Ge3C(11-20) [R-3m, #166], thickness t = 3.6 Å by hybrid DFT (HSE06) → electron affinity 4.2 eV
YAuSi [P63mc], (11-20) surface, 4.3 Å film by DFT (r2SCAN) → electron affinity 3.9 eV
K2MnCl4Br2(101) [I4/mmm, #139], thickness t = 11.3 Å by r2SCAN+rVV10 → electron affinity 5.7 eV
B4P3As(11-20) [P3m1, #156], thickness t = 8.1 Å by optPBE-vdW → electron affinity 4.7 eV